| crystal | system | method | remark | excess stress per face along the cell's 5.03 Å edge (positive if tensile) [N/m] | excess stress per face perpendicular to the cell's 5.03 Å edge (positive if tensile) [N/m] | magnitude of the shear excess stress per face along the cell's 5.03 Å edge [N/m] |
|---|---|---|---|---|---|---|
| unsupported (010) nanosheet comprising 6 cationic layers of orthorhombic Pbcn-ZrO2 | Miller indices referred to a 5.0 × 5.6 × 5.2 Å cell, clean surface | r2SCAN+rVV10 | not checked against measurements; the Pbcn crystal isn't quite a minimum; the film left that phase as it relaxed, and what it became depends on the search | 0.54 | 6.88 | 5.90 |